DFT results

1. single-layer WS2/HfSiS: r2SCAN+rVV10 unrelaxed interfacial cleavage energy 0.294 J/m2, interlayer distance 3.33 Å, work function Φ of the contact 4.78 eV, vacuum level with the sheet relative to that without it 0.0662 eV
2. monolayer SnSe on Ta(110): r2SCAN+rVV10 (remark: the sheet didn't stay whole) unrelaxed interfacial cleavage energy 4.19 J/m2, interlayer distance 2.36 Å, work function Φ of the contact 4.91 eV, vacuum level with the sheet relative to that without it -0.413 eV
3. single-layer PbI2/Pt(100): r2SCAN+rVV10 (remark: the sheet didn't stay whole) unrelaxed interfacial cleavage energy 1.65 J/m2, interlayer distance 2.36 Å, work function Φ of the contact 5.80 eV, vacuum level with the sheet relative to that without it -0.768 eV
4. single-layer WSSe (Se side down)/Mo(100): r2SCAN+rVV10 unrelaxed interfacial cleavage energy 1.52 J/m2, interlayer distance 2.42 Å, work function Φ of the contact 3.91 eV, vacuum level with the sheet relative to that without it 0.840 eV
5. single-layer ZrSe2/RuO2(110): r2SCAN+rVV10 unrelaxed interfacial cleavage energy 0.350 J/m2, interlayer distance 2.33 Å, work function Φ of the contact 5.47 eV, vacuum level with the sheet relative to that without it 0.0583 eV
6. single-layer GaSe/Ag(110): r2SCAN+rVV10 unrelaxed interfacial cleavage energy 0.535 J/m2, interlayer distance 2.60 Å, work function Φ of the contact 4.14 eV, vacuum level with the sheet relative to that without it -0.262 eV
7. single-layer ZrS2/Co(0001): r2SCAN+rVV10 unrelaxed interfacial cleavage energy 1.42 J/m2, interlayer distance 2.01 Å, work function Φ of the contact 5.12 eV, vacuum level with the sheet relative to that without it 0.0802 eV
8. single-layer arsenene/VSe2: r2SCAN+rVV10 unrelaxed interfacial cleavage energy 0.266 J/m2, interlayer distance 3.42 Å, work function Φ of the contact 5.19 eV, vacuum level with the sheet relative to that without it -0.261 eV
9. single-layer HfSe2/NiAl(110): r2SCAN+rVV10 unrelaxed interfacial cleavage energy 0.365 J/m2, interlayer distance 3.19 Å, work function Φ of the contact 4.89 eV, vacuum level with the sheet relative to that without it 0.165 eV
10. monolayer PtTe2 on NbS2: r2SCAN+rVV10 unrelaxed interfacial cleavage energy 0.406 J/m2, interlayer distance 3.08 Å, work function Φ of the contact 6.28 eV, vacuum level with the sheet relative to that without it -1.43 eV
11. monolayer α-In2Se3 (octahedral In down) on Ti(10-11): r2SCAN+rVV10 (remark: the sheet didn't stay whole) unrelaxed interfacial cleavage energy 6.04 J/m2, interlayer distance 1.18 Å, work function Φ of the contact 4.00 eV, vacuum level with the sheet relative to that without it 0.320 eV
12. single-layer GeS/TiN(100): r2SCAN+rVV10 unrelaxed interfacial cleavage energy 0.702 J/m2, interlayer distance 2.87 Å, work function Φ of the contact 2.81 eV, vacuum level with the sheet relative to that without it 0.780 eV